Relaxed structures from a DFT study of N on O's site next to Ti on Mg's site in MgO (Fm-3m)

They can include metastable forms and reference structures, such as a clean host or a free molecule. Learned potentials proposed many of the starting structures, and made any amorphous part.

A periodic cell (Mg79NO79Ti, charge -1, net moment 2 μB), relaxed in DD-r2SCAN (33.3% exact exchange):
160
Lattice="4.1658 8.3316 -8.3316 8.3316 8.3316 4.1658 8.3316 -8.3316 4.1658" pbc="T T T"
Mg 4.171 6.254 -6.251
Mg 8.324 6.253 -6.25
Mg 6.247 8.334 -6.282
O 8.333 4.161 -6.245
O 6.247 6.213 -6.211
O 8.364 8.331 -6.214
Mg 8.321 10.408 -6.243
O 8.331 2.083 -4.167
Mg 10.407 2.083 -4.166
O 12.427 2.119 -4.165
Mg 4.164 4.166 -4.167
O 6.249 4.159 -4.158
Mg 8.329 4.169 -4.165
O 10.404 4.176 -4.164
Mg 12.484 4.18 -4.165
O 4.16 6.246 -4.159
Mg 6.246 6.249 -4.165
O 8.333 6.247 -4.157
Mg 10.409 6.253 -4.165
O 12.492 6.257 -4.163
Mg 8.327 8.332 -4.164
O 10.42 8.332 -4.155
Mg 12.494 8.334 -4.163
Mg 10.412 10.415 -4.163
O 12.498 10.415 -4.162
O 10.407 12.492 -4.164
Mg 12.496 12.501 -4.165
O 12.462 14.547 -4.165
O 6.246 8.323 -4.15
O 8.339 10.417 -4.148
O 2.083 2.105 -2.197
Mg 6.246 0.002 -2.081
O 8.33 0.001 -2.082
Mg 10.415 0.002 -2.083
Mg 4.157 2.077 -2.086
O 6.257 2.086 -2.087
Mg 8.33 2.084 -2.082
O 10.403 2.086 -2.077
Mg 12.504 2.077 -2.078
O 4.166 4.171 -2.084
Mg 6.247 4.164 -2.082
O 8.33 4.166 -2.082
Mg 10.414 4.164 -2.082
O 12.495 4.171 -2.08
Mg 14.579 4.16 -2.075
O 16.663 4.171 -2.079
O 6.246 6.247 -2.08
Mg 8.33 6.248 -2.082
O 10.415 6.246 -2.083
Mg 12.499 6.249 -2.079
Mg 16.662 6.25 -2.081
O 14.581 6.256 -2.077
Mg 6.246 8.329 -2.083
O 8.33 8.33 -2.082
Mg 10.414 8.329 -2.081
O 12.501 8.332 -2.083
Mg 14.581 8.334 -2.08
Mg 8.33 10.415 -2.082
O 10.416 10.415 -2.084
Mg 12.5 10.417 -2.083
O 14.583 10.415 -2.085
Mg 10.414 12.502 -2.085
O 12.494 12.493 -2.081
Mg 14.579 12.501 -2.081
O 12.462 0 -2.049
O 14.578 2.104 -1.966
Mg 6.247 -2.083 0.002
O 8.329 -2.082 0.001
Mg 10.413 -2.08 -0.002
N 2.082 -0.024 0.001
Mg 4.134 -0.015 0.002
O 6.253 -0.001 0.003
Mg 8.327 0 0.002
O 10.403 0.001 0.008
Mg 12.497 0.001 0
Ti 2.082 2.056 0.001
O 4.234 2.119 0.002
Mg 6.254 2.083 0.002
O 8.329 2.083 0.003
Mg 10.412 2.083 0.001
O 12.483 2.086 0.017
Mg 14.577 2.08 0.021
Mg 4.177 4.18 0.001
O 6.257 4.176 0.001
Mg 8.332 4.169 0.002
O 10.412 4.159 -0.006
Mg 12.497 4.165 0.003
O 14.58 4.179 0.016
Mg 16.659 4.164 0.003
O 8.328 6.247 -0.006
Mg 10.415 6.249 0.002
O 12.501 6.246 -0.005
Mg 18.745 6.249 0
Mg 6.252 6.253 0.001
Mg 14.579 6.251 0.004
O 16.663 6.25 0.001
Mg 8.334 8.332 0.001
O 10.415 8.323 -0.014
Mg 12.496 8.332 0.002
O 14.589 8.333 -0.006
Mg 16.665 8.332 0
O 18.74 8.33 -0.001
Mg 10.415 10.412 -0.019
O 12.509 10.417 -0.015
Mg 14.581 10.415 0.001
O 10.414 6.213 2.047
Mg 6.247 -4.166 2.083
O 8.329 -4.16 2.081
Mg 10.413 -4.171 2.077
O 6.253 -2.085 2.088
Mg 8.33 -2.082 2.083
O 10.411 -2.075 2.08
Mg 12.494 -2.082 2.081
Mg 6.244 0.002 2.085
O 8.33 0.002 2.087
Mg 10.411 0.002 2.082
O 12.492 0.001 2.086
O 6.255 2.086 2.092
Mg 8.329 2.085 2.086
O 10.409 2.083 2.087
Mg 12.492 2.085 2.085
O 14.576 2.083 2.087
Mg 6.248 4.166 2.085
O 8.328 4.161 2.081
Mg 10.413 4.169 2.083
O 12.499 4.161 2.083
Mg 14.578 4.171 2.087
O 16.662 4.168 2.084
O 6.242 6.247 2.08
O 14.586 6.249 2.083
Mg 16.662 6.25 2.084
O 18.738 6.249 2.085
Mg 8.337 6.253 2.087
Mg 12.49 6.254 2.087
O 8.297 8.331 2.05
Mg 10.414 8.334 2.119
O 12.531 8.331 2.052
O 16.653 2.086 4.15
O 10.413 -4.099 4.167
Mg 10.413 -2.071 4.167
O 12.5 -2.075 4.166
O 10.413 0.003 4.167
Mg 12.498 0.002 4.165
O 14.572 0.001 4.158
Mg 10.413 2.088 4.167
O 12.494 2.083 4.165
Mg 14.581 2.083 4.165
O 10.413 4.163 4.167
Mg 12.496 4.17 4.167
O 14.586 4.161 4.166
Mg 16.665 4.164 4.165
O 18.744 4.179 4.152
O 12.53 6.216 4.168
Mg 10.413 6.281 4.167
Mg 8.361 8.316 4.166
O 12.497 0.002 6.246
Mg 14.582 0.002 6.248
Mg 12.498 2.085 6.248
O 14.571 2.086 6.241
Mg 16.671 2.077 6.245

A periodic cell (Mg79NO79Ti, charge +1), relaxed in r2SCAN:
160
Lattice="4.2038 8.4076 -8.4076 8.4076 8.4076 4.2038 8.4076 -8.4076 4.2038" pbc="T T T"
O 8.408 4.201 -6.304
Mg 4.203 6.276 -6.274
O 6.3 6.297 -6.296
Mg 8.413 6.301 -6.3
Mg 6.343 8.408 -6.264
O 8.41 8.408 -6.302
Mg 8.413 10.515 -6.3
O 12.6 2.029 -4.203
O 8.407 2.099 -4.203
Mg 10.484 2.101 -4.203
Mg 4.203 4.2 -4.199
O 6.303 4.202 -4.201
Mg 8.405 4.203 -4.202
O 10.519 4.194 -4.203
Mg 12.608 4.234 -4.203
O 4.203 6.316 -4.208
Mg 6.309 6.299 -4.196
O 8.408 6.304 -4.203
Mg 10.509 6.309 -4.203
O 12.611 6.308 -4.203
O 6.295 8.408 -4.206
Mg 8.416 8.408 -4.197
O 10.51 8.408 -4.203
Mg 12.611 8.408 -4.203
O 8.408 10.511 -4.203
Mg 10.509 10.507 -4.203
O 12.611 10.507 -4.203
O 10.519 12.622 -4.203
Mg 12.608 12.582 -4.203
O 12.6 14.787 -4.203
O 12.6 0 -2.174
Mg 6.305 0 -2.1
O 8.407 0 -2.104
Mg 10.483 0 -2.102
O 2.096 2.111 -2.11
Mg 4.208 2.107 -2.105
O 6.305 2.102 -2.1
Mg 8.402 2.103 -2.099
O 10.516 2.097 -2.106
Mg 12.61 2.132 -2.071
O 14.707 2.111 -2.093
O 4.203 4.208 -2.1
Mg 6.306 4.204 -2.1
O 8.408 4.204 -2.101
Mg 10.505 4.205 -2.102
O 12.61 4.198 -2.111
Mg 14.716 4.211 -2.094
O 16.816 4.207 -2.1
O 6.306 6.308 -2.1
Mg 8.408 6.304 -2.105
O 10.508 6.305 -2.102
Mg 12.611 6.31 -2.101
O 14.711 6.305 -2.101
Mg 16.81 6.305 -2.102
O 8.406 8.408 -2.105
Mg 10.511 8.408 -2.105
O 12.609 8.408 -2.1
Mg 14.71 8.408 -2.102
O 16.814 8.408 -2.097
Mg 8.408 10.512 -2.105
O 10.508 10.511 -2.102
Mg 12.611 10.506 -2.101
O 14.711 10.51 -2.101
Mg 16.81 10.51 -2.102
Mg 10.505 12.611 -2.102
O 12.61 12.618 -2.111
Mg 14.716 12.604 -2.094
O 10.509 -4.199 -0.003
Mg 6.307 -2.102 0.002
O 8.409 -2.101 0.001
Mg 10.505 -2.1 0.002
Ti 0.172 0 0.001
N 1.981 0 0.001
Mg 4.215 0 0.001
O 6.305 0 0.001
Mg 8.404 0 0.002
O 10.519 0 -0.009
Mg 12.607 0 0.03
Mg 2.14 2.144 0.001
O 4.206 2.106 0.001
Mg 6.307 2.103 0.002
O 8.409 2.102 0.001
Mg 10.505 2.101 0.002
O 12.61 2.092 -0.004
Mg 14.717 2.109 0.008
Mg 4.211 4.212 0.001
O 6.309 4.207 0.003
Mg 8.407 4.198 -0.004
O 10.509 4.2 -0.003
Mg 12.611 4.208 0.005
O 14.71 4.206 0.003
Mg 16.813 4.205 0.002
Mg 6.302 6.306 -0.001
O 8.407 6.315 0.006
Mg 10.513 6.299 -0.007
O 12.609 6.305 -0.001
Mg 14.711 6.306 0.002
O 16.814 6.309 0.001
Mg 18.891 6.307 0.001
Mg 8.405 8.408 -0.028
O 10.498 8.408 0.004
Mg 12.618 8.408 -0.007
O 14.711 8.408 0.001
Mg 16.798 8.408 0.001
O 18.936 8.408 0.001
Mg 10.513 10.517 -0.007
O 12.609 10.511 -0.001
Mg 14.711 10.509 0.002
Mg 6.302 -4.202 2.103
O 8.408 -4.209 2.112
Mg 10.513 -4.196 2.097
O 6.306 -2.104 2.104
Mg 8.406 -2.097 2.102
O 10.509 -2.101 2.102
Mg 12.611 -2.102 2.107
Mg 6.308 0 2.104
O 8.409 0 2.101
Mg 10.506 0 2.106
O 12.612 0 2.108
Mg 14.713 0 2.104
O 6.306 2.104 2.104
Mg 8.406 2.097 2.102
O 10.509 2.101 2.102
Mg 12.611 2.102 2.107
O 14.713 2.1 2.104
Mg 6.302 4.202 2.103
O 8.408 4.209 2.112
Mg 10.513 4.196 2.097
O 12.61 4.2 2.103
Mg 14.713 4.204 2.104
O 16.816 4.204 2.102
O 6.313 6.311 2.107
Mg 8.407 6.275 2.072
O 10.503 6.297 2.094
Mg 12.616 6.301 2.099
O 14.712 6.306 2.104
Mg 16.809 6.305 2.105
O 18.924 6.311 2.098
Mg 10.547 8.408 2.061
O 12.613 8.408 2.1
O 8.397 8.408 2.176
O 10.499 -4.206 4.205
Mg 10.509 -2.097 4.205
O 12.611 -2.101 4.207
O 10.509 0 4.206
Mg 12.608 0 4.206
O 14.723 0 4.215
Mg 10.509 2.097 4.205
O 12.611 2.101 4.207
Mg 14.71 2.102 4.203
O 16.815 2.093 4.21
O 10.499 4.207 4.205
Mg 12.619 4.196 4.205
O 14.717 4.201 4.207
Mg 16.814 4.21 4.2
Mg 10.547 6.264 4.205
O 12.614 6.302 4.205
Mg 14.688 0 6.307
O 14.721 2.097 6.311
Mg 16.815 2.133 6.276

A periodic cell (Mg79NO79Ti, net moment 1 μB), relaxed in r2SCAN:
160
Lattice="4.2038 8.4076 -8.4076 8.4076 8.4076 4.2038 8.4076 -8.4076 4.2038" pbc="T T T"
O 8.407 4.204 -6.304
Mg 4.201 6.307 -6.303
O 6.304 6.296 -6.29
Mg 8.408 6.307 -6.303
Mg 6.304 8.39 -6.289
O 8.428 8.409 -6.283
Mg 8.418 10.507 -6.293
O 8.406 12.611 -6.305
O 8.406 2.102 -4.204
Mg 10.495 2.103 -4.204
O 12.58 2.123 -4.203
Mg 4.204 4.204 -4.205
O 6.305 4.202 -4.2
Mg 8.405 4.206 -4.203
O 10.505 4.206 -4.202
Mg 12.598 4.211 -4.203
O 4.2 6.304 -4.199
Mg 6.304 6.303 -4.199
O 8.407 6.305 -4.199
Mg 10.507 6.307 -4.202
O 6.303 8.409 -4.199
Mg 8.411 8.407 -4.199
O 10.515 8.407 -4.196
Mg 12.612 8.408 -4.201
O 8.408 10.511 -4.197
Mg 10.512 10.51 -4.2
O 12.612 10.511 -4.201
O 10.506 12.609 -4.203
O 12.596 14.704 -4.203
O 8.406 0 -2.101
Mg 10.504 -0.001 -2.097
O 12.588 0.001 -2.08
O 2.101 2.123 -2.131
Mg 4.215 2.099 -2.112
O 6.31 2.103 -2.102
Mg 8.406 2.102 -2.101
O 10.503 2.103 -2.099
Mg 12.598 2.099 -2.089
O 14.712 2.123 -2.07
O 4.202 4.203 -2.1
Mg 6.307 4.204 -2.102
O 8.406 4.204 -2.101
Mg 10.506 4.204 -2.1
O 12.61 4.203 -2.101
Mg 14.712 4.211 -2.089
O 6.303 6.305 -2.1
Mg 8.406 6.305 -2.101
O 10.51 6.305 -2.101
Mg 12.61 6.305 -2.1
O 14.713 6.302 -2.105
Mg 16.815 6.305 -2.101
O 8.406 8.408 -2.101
Mg 10.51 8.407 -2.101
O 12.614 8.407 -2.101
Mg 14.714 8.408 -2.102
Mg 8.406 10.51 -2.101
O 10.51 10.51 -2.102
Mg 12.613 10.511 -2.103
O 14.713 10.511 -2.103
Mg 10.509 12.613 -2.103
O 12.609 12.612 -2.1
Mg 14.712 12.615 -2.102
Mg 6.308 -2.105 0.002
O 8.407 -2.103 0.003
Mg 10.507 -2.101 0
Mg 4.218 -0.017 0.002
O 6.309 0.001 0.002
Mg 8.406 -0.001 0.003
O 10.502 -0.001 0.008
Mg 12.604 -0.001 0.005
N 2.101 0.079 0.001
Ti 2.101 1.969 0.001
O 4.233 2.123 0.001
Mg 6.318 2.103 0.002
O 8.407 2.102 0.003
Mg 10.505 2.103 0.005
O 12.607 2.104 0.006
Mg 14.711 2.103 0.015
Mg 4.215 4.211 0.001
O 6.308 4.206 0.001
Mg 8.408 4.206 0.002
O 10.508 4.202 -0.001
Mg 12.609 4.205 0.004
O 14.713 4.206 0.005
Mg 16.815 4.204 0.003
Mg 6.306 6.307 0
O 8.406 6.305 -0.003
Mg 10.509 6.303 -0.002
O 12.613 6.304 -0.003
Mg 14.713 6.307 0.003
O 16.814 6.305 0
Mg 18.912 6.303 0.001
Mg 8.402 8.407 -0.003
O 10.51 8.409 -0.003
Mg 12.616 8.407 -0.003
O 14.719 8.407 -0.006
Mg 16.814 8.407 -0.001
O 18.912 8.409 0
Mg 21.002 8.39 0.001
Mg 10.509 10.511 -0.013
O 12.613 10.511 -0.004
Mg 14.715 10.51 -0.002
Mg 6.302 -4.203 2.101
O 8.407 -4.205 2.103
Mg 10.508 -4.197 2.091
O 6.309 -2.104 2.106
Mg 8.405 -2.102 2.103
O 10.507 -2.106 2.107
Mg 12.61 -2.102 2.102
Mg 6.308 -0.001 2.109
O 8.407 -0.001 2.106
Mg 10.506 0.001 2.104
O 12.607 -0.001 2.104
Mg 14.71 -0.001 2.103
O 6.31 2.104 2.106
Mg 8.408 2.104 2.106
O 10.507 2.103 2.105
Mg 12.607 2.104 2.105
O 14.711 2.102 2.104
Mg 6.307 4.205 2.104
O 8.406 4.204 2.102
Mg 10.508 4.207 2.105
O 12.611 4.204 2.102
Mg 14.712 4.206 2.105
O 16.814 4.204 2.103
O 6.3 6.304 2.1
Mg 8.405 6.307 2.101
O 10.509 6.296 2.088
Mg 12.612 6.307 2.102
O 14.716 6.305 2.102
Mg 16.814 6.305 2.103
O 18.912 6.305 2.104
O 8.385 8.409 2.081
Mg 10.509 8.39 2.087
O 12.632 8.409 2.082
Mg 14.716 8.407 2.099
O 10.508 -4.234 4.205
O 8.411 -2.106 4.206
Mg 10.508 -2.098 4.205
O 12.606 -2.106 4.204
O 10.508 -0.001 4.205
Mg 12.609 0.001 4.203
O 14.705 -0.001 4.198
Mg 10.508 2.106 4.205
O 12.608 2.103 4.204
Mg 14.709 2.103 4.202
O 16.812 2.103 4.2
Mg 8.408 4.207 4.205
O 10.508 4.209 4.205
Mg 12.609 4.207 4.205
O 14.714 4.202 4.205
Mg 16.813 4.204 4.203
O 18.916 4.206 4.201
Mg 10.508 6.329 4.205
O 12.625 6.296 4.205
O 12.61 -0.001 6.303
Mg 14.708 -0.001 6.301
Mg 12.609 2.104 6.304
O 14.707 2.104 6.304
Mg 16.803 2.099 6.295

A periodic cell (Mg79NO79Ti, charge -1, net moment 2 μB), relaxed in r2SCAN:
160
Lattice="4.2038 8.4076 -8.4076 8.4076 8.4076 4.2038 8.4076 -8.4076 4.2038" pbc="T T T"
O 8.409 4.199 -6.302
Mg 4.208 6.311 -6.307
O 6.304 6.272 -6.269
Mg 8.4 6.311 -6.307
Mg 6.304 8.413 -6.339
O 8.44 8.407 -6.271
Mg 8.395 10.503 -6.301
O 8.407 2.103 -4.205
Mg 10.502 2.102 -4.204
O 12.544 2.137 -4.203
Mg 4.201 4.203 -4.205
O 6.306 4.198 -4.196
Mg 8.405 4.207 -4.203
O 10.5 4.213 -4.203
Mg 12.602 4.216 -4.203
O 4.198 6.303 -4.197
Mg 6.303 6.306 -4.203
O 8.409 6.303 -4.195
Mg 10.505 6.309 -4.203
O 12.607 6.313 -4.202
O 6.303 8.399 -4.187
Mg 8.403 8.408 -4.202
O 10.515 8.408 -4.193
Mg 12.608 8.41 -4.201
O 8.415 10.512 -4.186
Mg 10.506 10.51 -4.201
O 12.612 10.51 -4.2
O 10.502 12.607 -4.202
Mg 12.611 12.616 -4.203
O 12.578 14.683 -4.203
O 2.102 2.12 -2.218
Mg 6.303 0.002 -2.1
O 8.406 0.001 -2.101
Mg 10.51 0.002 -2.101
O 12.576 0 -2.069
Mg 4.192 2.096 -2.103
O 6.314 2.105 -2.106
Mg 8.406 2.103 -2.101
O 10.499 2.105 -2.096
Mg 12.621 2.096 -2.098
O 4.204 4.208 -2.103
Mg 6.304 4.201 -2.1
O 8.406 4.204 -2.101
Mg 10.509 4.201 -2.101
O 12.609 4.208 -2.099
Mg 14.712 4.194 -2.098
O 16.815 4.209 -2.098
O 6.303 6.303 -2.099
Mg 8.406 6.305 -2.101
O 10.51 6.303 -2.102
Mg 12.613 6.306 -2.099
O 14.714 6.313 -2.097
Mg 16.814 6.306 -2.1
Mg 6.303 8.404 -2.101
O 8.406 8.406 -2.101
Mg 10.51 8.404 -2.1
O 12.615 8.408 -2.103
Mg 14.714 8.409 -2.099
Mg 8.406 10.51 -2.101
O 10.511 10.51 -2.104
Mg 12.614 10.512 -2.102
O 14.717 10.51 -2.104
Mg 10.509 12.617 -2.104
O 12.608 12.608 -2.101
Mg 14.712 12.616 -2.101
O 14.711 2.12 -1.983
Mg 6.304 -2.101 0.002
O 8.405 -2.1 0.001
Mg 10.508 -2.1 -0.001
Mg 0.029 -0.012 0
N 2.101 -0.014 0.001
Mg 4.172 -0.012 0.002
O 6.309 0 0.003
Mg 8.403 0 0.002
O 10.498 0.002 0.008
Mg 12.611 0.001 0
Ti 2.101 2.063 0.001
O 4.269 2.137 0.002
Mg 6.31 2.102 0.002
O 8.405 2.103 0.003
Mg 10.507 2.102 0.001
O 12.597 2.105 0.017
Mg 14.71 2.099 0.022
Mg 4.211 4.216 0.001
O 6.313 4.213 0.001
Mg 8.408 4.207 0.002
O 10.507 4.198 -0.006
Mg 12.611 4.203 0.003
O 14.713 4.217 0.016
Mg 16.811 4.202 0.003
Mg 6.308 6.309 0.001
O 8.404 6.303 -0.006
Mg 10.51 6.306 0.002
O 12.615 6.303 -0.005
Mg 14.712 6.307 0.003
O 16.816 6.307 0.001
Mg 18.917 6.306 0
Mg 8.41 8.408 0.001
O 10.51 8.399 -0.014
Mg 12.61 8.408 0.002
O 14.722 8.409 -0.006
Mg 16.817 8.408 0
O 18.912 8.407 -0.001
Mg 10.51 10.506 -0.02
O 12.623 10.512 -0.015
Mg 14.713 10.51 0.001
Mg 6.305 -4.204 2.102
O 8.405 -4.199 2.1
Mg 10.508 -4.213 2.101
O 6.31 -2.104 2.107
Mg 8.407 -2.101 2.102
O 10.506 -2.095 2.099
Mg 12.607 -2.102 2.101
Mg 6.301 0.002 2.105
O 8.405 0.002 2.106
Mg 10.506 0.002 2.101
O 12.605 0.001 2.105
O 6.312 2.105 2.111
Mg 8.405 2.104 2.105
O 10.504 2.103 2.106
Mg 12.606 2.104 2.104
O 14.709 2.102 2.106
Mg 6.304 4.203 2.104
O 8.403 4.199 2.1
Mg 10.508 4.208 2.103
O 12.613 4.2 2.103
Mg 14.711 4.209 2.106
O 16.814 4.206 2.103
O 6.299 6.304 2.099
Mg 8.413 6.311 2.105
O 10.509 6.272 2.067
Mg 12.604 6.311 2.106
O 14.719 6.307 2.102
Mg 16.814 6.307 2.103
O 18.909 6.307 2.104
O 8.373 8.407 2.07
Mg 10.509 8.413 2.138
O 12.645 8.407 2.071
O 10.508 -4.138 4.205
Mg 10.508 -2.091 4.205
O 12.614 -2.094 4.204
O 10.508 0.003 4.205
Mg 12.612 0.002 4.203
O 14.705 0 4.196
Mg 10.508 2.107 4.205
O 12.608 2.103 4.203
Mg 14.714 2.102 4.203
O 16.805 2.104 4.188
O 10.508 4.203 4.205
Mg 12.61 4.209 4.205
O 14.718 4.2 4.204
Mg 16.817 4.202 4.203
O 18.915 4.217 4.19
Mg 10.508 6.342 4.205
O 12.642 6.276 4.206
O 12.611 0.002 6.303
Mg 14.715 0.002 6.305
Mg 12.612 2.105 6.304
O 14.705 2.105 6.299
Mg 16.826 2.096 6.303
